Computed values

DFT (PBEsol) predicts that the (11-20) facet of Rb<sub>2</sub>NaMnH<sub>6</sub> in P-3m1 (5.9 Å slab) has an EA of 1.8 eV.

DFT (r2SCAN) gives a sheet of HfSn<sub>4</sub>SSe<sub>9</sub> (remark: doubtful) an EA of 5.6 eV.

DFT-LDA predicts that a sheet of WMoSSe<sub>3</sub> in Pm (2-layer-thick film) (remark: doubtful) has an EA of 4.6 eV.

optB86b-vdW gives the (100) facet of GaAl<sub>2</sub>As<sub>3</sub> in Pmn2<sub>1</sub> (10.0 Å slab) an EA of 4.5 eV.

HLE17 predicts that the (110) facet of ZrRhAs in F-43m (4.3 Å slab) has an EA of 4.0 eV.

DFT (r2SCAN) predicts that the (010) facet of In<sub>2</sub>Al<sub>2</sub>PSb<sub>3</sub> in Cm (4.4 Å slab) has an EA of 3.6 eV.

hybrid DFT (HSE06) gives the (010) facet of SrSn<sub>2</sub>Se<sub>3</sub> in Pmc2<sub>1</sub> (11.0 Å slab) an EA of 3.6 eV.

DFT-LDA predicts that a P substitutional on N in a sheet of HfNAt (substitution level 1/8) (remark: doubtful) has an EA of 4.4 eV.

r2SCAN+SOC gives the (100) facet of Mg<sub>3</sub>S<sub>2</sub>Se in Immm (3.7 Å slab) an EA of 3.1 eV.

DFT (PBEsol) gives the (010) facet of NaPSe<sub>3</sub> in C2/m (7.7 Å slab) an EA of 3.4 eV.

PBEsol+D3(BJ) predicts that the (001) surface of KTlCl4 in I41/a (15.1 Å film) has an EA of 5.0 eV.

hybrid DFT (HSE06) predicts that a S substitutional on Se (site 1 of 3) in a sheet of W<sub>2</sub>Se<sub>3</sub>Te (x_S = 5.56%) (remark: doubtful: differences from other cells or methods may come from unequal k-meshes, smearings or other settings) has an EA of 5.0 eV.